Calculated properties

SCAN predicts that Pb2CO3Br2 (P4/mbm) (remark: doubtful: it includes the strain energy of another functional's geometry) has a ΔE_f of -1.41 eV atom⁻¹.
PBE predicts that the (110) surface of Ru2CoSn (Fm-3m) (8.8 Å film) has a mean NN distance of 2.571 Å, a separation of the film's two opposite outermost atomic planes of 7.183 Å and a shortest interatomic contact of 2.525 Å.